- CrAl3 (space group I4/mmm), Mn substituting for Cr, 1 in 8: LDA density of states N(E) averaged over approximately EF ± 0.4 eV 0.435 states/eV per atom, near-EF spin polarization -9.19 %, net spin magnetisation per cell 0.187 μB, largest on-site spin moment 2.013 μB
- merenskyite (PdTe2), Ge atom occupying a Pd lattice site, 1 of 9 replaced: LDA (remark: doubtful) density of states N(E) averaged over approximately EF ± 0.4 eV 0.464 states/eV per atom